{"compound": "KNa2PuBr6", "space_group": "R3", "method": "r²SCAN+U", "net magnetization [T]": 0.17}
{"compound": "Al3Rh2Ba", "space_group": "Cmcm", "method": "DFT (r2SCAN)", "principal component of the electric field gradient at the barium site [×10²¹ V/m²]": -13.7, "EFG asymmetry (Ba)": 0.83, "Ba NQCC (absolute value) [MHz]": 78.4, "Ba NQR frequency ν_NQR (highest line) [MHz]": 43.5, "principal component of the electric field gradient at the rhodium site [×10²¹ V/m²]": -11.7, "EFG asymmetry (Rh)": 0.22}